First-principles data

| Compound | Space group | Case | Method | Surface energy σ [J/m2] |
|---|---|---|---|---|
| Y-Mg-Cu compound Y2MgCu2 | P4/mbm, #127 | (310) surface plane | DFT-r2SCAN | 1.19 |
| Li3MoO4 | I-42m | (301) surface | r2SCAN+U | 0.80 |
| Rb5SiO5H | C2/m, #12 | (001) surface plane | DFT-r2SCAN | 0.35 |
| wurtzite BAs | - | (10-13) surface plane | DFT-r2SCAN | 1.65 |